First-principles data

- Pb2ZrTiO6 (R3m), interstitial Pd: HSE06 (remark: a further charge may be stable; a lower state may be missing; this method missed its lab check) maximum stable charge state, q_max 4 e, lowest stable defect charge state 0.00 e
- MgZn7Se8 (F-43m), As on Se's site, an ordered alloy, on the 16e site with 4 Zn neighbours at a mean 2.47 Å: r2SCAN with HSE06 band edges (remark: this method missed its lab check) maximum stable charge state, q_max 1 e, lowest stable defect charge state -1 e